First-principles data

Within r2SCANh, Cu16Si8PoSe16S7 [Pm] is found to have a cell volume per atom of 20.0 A^3/atom. SrZrO3 [P63/mmc] was studied in HSE06, where its calculated direct band gap equals 4.89 eV and its bandgap calculated with spin–orbit coupling (SOC) equals 4.89 eV. The V_{Sr}^{0} defect in SrAgHg [Pnma] (Sr-rich) was studied in r²SCAN, where its E_form equals 2.19 eV. Within r²SCAN, the (114) surface of CaCrO4 [I41/a] (no spin) is found to have a surface energy σ of 0.55 J m-2. ZnIn2SnSb4 [I-42m] was studied in r2SCAN+rVV10, where its cell volume per atom equals 32.9 A^3/atom. Ti2Sn [I4/mcm] was studied in r²SCAN, where its magnetic moment equals 0.00 μ_B/atom. Sr3Fe2O4Cl2 [I4/mmm] was studied in r²SCAN, where its bulk modulus K equals 74 GPa. Within r2SCAN+rVV10, against HSE06's band edges, the Ni_{Cu} defect in Cu2Ga2Te3S [C2] is found to have an energy separation between the deepest defect level and the nearest band edge of 0.52 eV, an EC − ED of 1.11 eV, an acceptor transition level relative to the valence band maximum of 0.96 eV, a classical energy barrier to non-radiative capture at the defect of 1.32 eV and an acceptor-related emission peak energy of 0.83 eV. PbSnS3 [Pnma] was studied in an optimally tuned hybrid (PBE-based), where its tuned short-range exact-exchange mixing parameter equals 20.7 % and its Wannier spread Ω of the orbital used for tuning equals 2.83 Å². Pd2Si [P-62m] was studied in r²SCAN, where its ΔHf equals -0.68 eV per atom. Experiment gives it a formation enthalpy of -240 kJ/mol (298 K). Within r²SCAN, the V_{O}^{0} defect in Ca3(BO3)P [P63/mmc] (O-rich) is found to have an E_form of 6.47 eV. Within r²SCAN, Li [Fm-3m] is found to have a ρ_calc of 0.55 g/cm3, an energy above the lowest-energy combination of other phases of -1 meV atom⁻¹, a cohesive energy of the solid of 1.58 eV per atom and a DOS(EF) of 0.47 per eV per atom. Experimentally, it has a density of 0.5445 g/cm³ (ccp, 78 K). Experimentally, Li (bcc, Im-3m) has a cohesive energy of 1.63 eV per atom. The (100) surface plane of Cd2Ge2SbAs3 [C2] was studied in r2SCAN+rVV10, where its surface energy σ equals 0.72 J m-2. Within r²SCAN, the (111) surface plane of TaWB [Cmcm] is found to have a surface energy σ of 2.94 J m-2. The (100) surface of ZrTa3C4 [I4/mmm] was studied in r²SCAN (remark: on (100), O next to Zr, H to C), where its adsorption energy ΔE_ads of H2O dissociated into neighboring fragments, calculated with r2SCAN equals -0.80 eV. orthorhombic SrBi2Ta2O9 [Cmc21] was studied in HSE06 (on a learned potential's structures, which DFT didn't relax again where its forces were small, with any size correction from that potential's own relaxations, and in HSE06's lattice), where its HSE06 hybrid-functional diffusion barrier of oxygen vacancies along the easiest route equals 0.51 eV. SrCaInN [Cmcm] was studied in r²SCAN, where its ΔHf equals -0.77 eV per atom. Within HSE06, the V_{O}^{0} defect in Ga4TiO8 [C2/m] is found to have a M_tot(with vacancy) − M_tot(pristine) of 0.00 Bohr magnetons. Within r2SCAN+rVV10, Cs2SeS [P21/c] is found to have a calculated direct band gap of 2.21 eV. In3AsSe6 [P-1] was studied in r2SCAN+rVV10, where its calculated direct band gap equals 1.54 eV. Within r²SCAN, Hf5Sn4 [P63/mcm] is found to have a bulk modulus K of 119 GPa. Within HSE06, as a correction to r2SCAN+rVV10, the (11-20) surface plane of InAsO3 [R3m] (remark: a learned potential puts a cut that couldn't be used 0.08 J/m² lower) is found to have a HSE06 ionisation potential (IP) of 8.50 eV and an EA (HSE06, most stable surface) of 3.95 eV. Within r²SCAN, TaSn2 [P6222] is found to have a calculated energy band gap of 0.00 eV. RbLuO2 [R-3m] (gap: HSE06, wavelength: 589, thickness: 500) was studied in r2SCAN with independent particles and HSE06's gap, where its polarization-dependent absorption edge shift equals 0.05 eV, its linear absorption coefficient at a wavelength of 589 nm equals 0.00 per μm, its maximum theoretical power conversion efficiency (PCE) of a solar absorber layer 500 nm thick equals 0.0 %, its high-frequency dielectric constant ε∞ in the independent-particle approximation equals 3.45 and its Abbe value equals 42.1.